Formula & Symmetry & System & lab value & Functional & Remark & Result \\
\hline
NbTi3Si3Ge & Pm & neutral Si vacancy (site 2 of 3), 32-atom cell, from the pure elements & - & PET-OMat-S (machine-learned potential) & - & E_form 2.0 eV \\
SrZn₂Al₂ & I4/mmm & (100) surface, 4.2-Å-thick slab & - & r2SCAN & - & surface formation energy 1.0 J m⁻² \\
ScZrS & P4/nmm & (100) surface, 7.2-Å-thick slab & - & r2SCAN+SOC & - & D(E) averaged from about 0.2 eV below to about 0.2 eV above EF 1.063 states/eV per atom \\
TaWNb₂Si₄P₄ & I4mm & - & - & r2SCAN & - & volume 15 A^3/atom \\
Ta₄CoRu₇Al₄ & P4̄3m & - & - & HSE06 & - & D(E) averaged from about 0.4 eV below to about 0.4 eV above EF 0.068 states/eV per atom; spin polarization ratio near the Fermi energy 86.49 %; highest spin moment of any atom 1.571 Bohr magnetons \\
Zr6TiBi2 & P-62m & Hf substituting for Zr (14-fold site), 5.56% Hf & - & TM & - & D(E) averaged from about 0.4 eV below to about 0.4 eV above EF 0.803 states/eV per atom \\
magnesium aluminate (MgAl₂O₄) & I4₁/amd & As-for-O substitution, site fraction 1/16 & - & HSE06 & - & computed maximum bandgap in the neighbourhood of the Fermi energy 2.835 eV; computed highest occupied to lowest unoccupied eigenvalue gap 0.000 eV \\
HfFeGe & I4/mmm & (100) surface, 5.6 Å film & - & r2SCAN & - & total magnetic moment per atom 0.5 μ_B/atom \\
CsRu₂P₂ & I4/mmm & - & - & SevenNet-0 (machine-learned potential) & - & stiffness matrix element C44 8.98 GPa; ν_VRH 0.334; polycrystalline P-wave velocity 3.619 km s⁻¹; aggregate shear-wave velocity VS 1.807 km s⁻¹; θD from elastic constants 211.8 K \\
LiYCu₂P₂ & - & slab cut parallel to the (101̄0) plane, thickness: approx. 14 Å & - & PBEsol & - & computed energy band gap 0.0 eV \\
HgAlSCl & P3m1 & (112̄0) surface, 3.6-Å-thick slab & - & GW (G₀W₀@r2SCAN) & - & computed minimum direct energy gap 6.156 eV \\
La₂Pt₆Zn & - & slab cut parallel to the (0001) plane, around 12 Å in thickness, indices relative to the ordered structure's axes, outermost Pt exchanged for Pd & - & PBEsol & - & mean nearest-neighbour distance 2.616 Å; thickness excluding van der Waals radii 9.800 Å; nearest-neighbour separation between a substitutional atom and the host film 2.500 Å \\
Au₅Cu₄Al & P4/mmm & Cd-for-Au substitution (next to 2 Au and 8 Cu), site fraction 1/20 & - & r2SCAN & - & D(E) averaged from about 0.4 eV below to about 0.4 eV above EF 0.277 states/eV per atom \\
LiReO₃ & R3c & (112̄0) surface, 10.1-Å-thick slab & - & r2SCAN+rVV10 & - & work function φ 4.7 eV \\
Pt₈Al₂₁ & I4₁/a & - & - & BLYP & - & D(E) averaged from about 0.4 eV below to about 0.4 eV above EF 0.212 states/eV per atom \\
In₇AsSb₆ & R3m & neutral In monovacancy (site 7 of 7), calculated in a cell of 42 atoms & - & HISS & - & D(E) averaged from about 0.4 eV below to about 0.4 eV above EF 0.186 states/eV per atom \\
HgZn2Te3 & Cc & (010) surface, 13.2 Å film & - & HSEsol & - & electron affinity χ 3.8 eV \\
tetragonal bismuth oxybromide & - & freestanding sheet, 2 monolayers & - & HSE06+D3 & - & mean nearest-neighbour distance 2.601 Å; thickness excluding van der Waals radii 14.29 Å; mean interlayer spacing ⟨d⟩ 8.597 Å \\
La₃PSe₂ & Immm & (001) surface, 6.4-Å-thick slab & - & PBEsol & - & surface formation energy 0.8 J m⁻² \\
ordered CoNiGe₁.₅Si₂.₅ & Cm & - & - & HSE06 & - & D(E) averaged from about 0.4 eV below to about 0.4 eV above EF 0.169 states/eV per atom \\
La2FeAlO6 & I4/m & Ru substituting for Fe, 1 in 4 & - & AM05 & not the ground state & computed highest occupied to lowest unoccupied eigenvalue gap 0.000 eV \\
SrV4O10 & P-1 & Na substituting for V (site 2 of 4), 1 in 8 & - & B3PW91 & doubtful & computed maximum bandgap in the neighbourhood of the Fermi energy 2.149 eV \\
V3Al & Cmmm & (010) surface, 6.4 Å film & bulk V3Al (A15, Pm-3n): band gap = 0 eV (a metal, no gap) & HSE06 & - & computed energy band gap 0.0 eV \\
Sc₄TiIr₅ & P4/mmm & (110) surface, 4.4-Å-thick slab & - & PBEsol & doubtful & D(E) averaged from about 0.2 eV below to about 0.2 eV above EF 0.643 states/eV per atom \\
Mg2CdS2Se & Cmc21 & (010) surface, 10.7 Å film & - & r2SCAN & - & computed energy band gap 2.9 eV \\
Nb₃TeCl₇ & P3̄m1 & freestanding sheet, 1-layer slab & - & rVV10 & - & directional harmonic mean hole mass ⟨1/mh*⟩⁻¹ 4.924 m_0 \\
PdAuAg₄ & C2/m & (100) surface, 12.8-Å-thick slab & - & HSE06 & doubtful: it includes the strain energy of another functional's geometry & surface formation energy 0.9 J m⁻² \\
UPS & P4/nmm & neutral S monovacancy, calculated in a cell of 24 atoms & - & PBEsol & - & average outward relaxation of the first-neighbor shell around the defect 0.008 Å; largest displacement magnitude among host-lattice atoms 0.120 Å \\
hexagonal ditantalum nitride & P3̄1m & Sb-for-Ta substitution, site fraction 1/18 & - & PBEsol & - & substitution energy 4.1 eV \\
Nb₃Si₂ & P4/mbm & Ir-for-Nb substitution (6-fold site), Ir doping level: 8.33% & - & TASK & doubtful: the average over energy may be far from the value at the Fermi level itself, and can even change the other way & D(E) averaged from about 0.4 eV below to about 0.4 eV above EF 0.513 states/eV per atom \\
Ta₃W₃S₆SbTe₅ & P31m & two solute atoms near each other & - & HSE06+D3(BJ) & doubtful: it includes the strain energy of another functional's geometry & pair interaction energy E_int (negative values indicate attraction) -0.270 eV \\
Tl₂TiO₃ & Pnma & - & - & N12-SX & doubtful: the cells may differ in a second way, such as a distortion that only some of them made, so their differences needn't come from the stated change & computed minimum direct energy gap 2.375 eV \\